Crystal; System; Method; Remark; Result
amorphous phase of In-Ga-Zn-O with 1:4:1 cation stoichiometry; "O atom (neighbours Ga at 1.82 Å (which has 4 O), Ga at 1.87 Å (5 O), Ga at 2.03 Å (5 O); 2.81 Å from the defect) at an O vacancy (charge 0; the missing O was bonded to 1 In and 2 Ga; nearest metals Ga at 1.8 Å, In at 1.8 Å, Ga at 2.6 Å, Ga at 3.3 Å and Ga at 3.3 Å), 1 eV smearing, energy calibration from the experimental ZnO peak position"; r2SCAN with half a core hole; "not checked against measurements; a learned potential made the glass"; "O K-edge XANES peak height (absolute cross section, peak 1 of 4) 0.93 Mb; oxygen K-edge photoabsorption cross section at peak 2 of 4 1.31 Mb; O K-edge XAS peak height (absolute cross section, 3rd of 4 peaks) 0.90 Mb; O K-edge NEXAFS peak height (absolute cross section, 4th of 4 peaks) 0.40 Mb"
a (001) superlattice of anatase TiO2 and GeO2; 5 and 1 cation planes in turn, stress-free, space group I-4m2; r2SCAN+rVV10; not checked against measurements; "average bond length dav of Ti 1.942 Å; shortest bond distance involving titanium 1.920 Å; effective coordination number of Ti 5.9; greatest distance of any Ti atom from its ideal site 0.04 Å; average bond length dav of Ge 1.898 Å; shortest bond distance involving germanium 1.878 Å"